DFT results

| crystal | symmetry | system | theory | remark | result |
|---|---|---|---|---|---|
| rhombohedral BaO3Ti | - | carbon in an interstitial position | r²SCAN | - | nearest-neighbour distance dNN of C (neighbour: O), charge +4 1.28 angstrom; nearest-neighbour distance dNN of C (neighbour: O), charge +2 1.28 angstrom; nearest-neighbour distance dNN of C (neighbour: O), charge -1 1.29 angstrom; nearest-neighbour distance dNN of C (neighbour: O), charge -2 1.33 angstrom |
| HfO2 | Pca2_1, #29 | carbon-on-hafnium substitution | r²SCAN | - | nearest-neighbour distance dNN of C (neighbour: O), charge +4 1.25 angstrom; C off-site displacement, q = +4 1.15 angstrom; nearest-neighbour distance dNN of C (neighbour: O), charge +3 1.28 angstrom; C off-site displacement, q = +3 1.27 angstrom; nearest-neighbour distance dNN of C (neighbour: O), charge +1 1.28 angstrom; C off-site displacement, q = +1 1.27 angstrom |
| zircon-type HfO4Si | - | carbon in an interstitial position | HSE | - | nearest-neighbour distance dNN of C (neighbour: O), charge +4 1.24 angstrom; nearest-neighbour distance dNN of C (neighbour: O), charge +2 1.29 angstrom; nearest-neighbour distance dNN of C (neighbour: O), charge 0 1.25 angstrom; nearest-neighbour distance dNN of C (neighbour: O), charge -1 1.39 angstrom; nearest-neighbour distance dNN of C (neighbour: O), charge -2 1.51 angstrom |
| ordered Hf0.5Zr0.5O2 | P2_1, #4 | carbon-on-zirconium substitution, ordered phase of the alloy | HSE | - | nearest-neighbour distance dNN of C (neighbour: O), charge +4 1.24 angstrom; C off-site displacement, q = +4 1.16 angstrom; nearest-neighbour distance dNN of C (neighbour: O), charge +2 1.27 angstrom; C off-site displacement, q = +2 1.29 angstrom; nearest-neighbour distance dNN of C (neighbour: O), charge 0 1.27 angstrom; C off-site displacement, q = 0 1.28 angstrom |
| YAG (Al5O12Y3) | - | carbon-on-oxygen substitution | HSE | this charge state isn't settled | nearest-neighbour distance dNN of C (neighbour: O), charge +4 1.27 angstrom; C off-site displacement, q = +4 1.72 angstrom; nearest-neighbour distance dNN of C (neighbour: O), charge +2 1.53 angstrom; C off-site displacement, q = +2 1.24 angstrom; nearest-neighbour distance dNN of C (neighbour: O), charge +1 1.51 angstrom; C off-site displacement, q = +1 0.66 angstrom |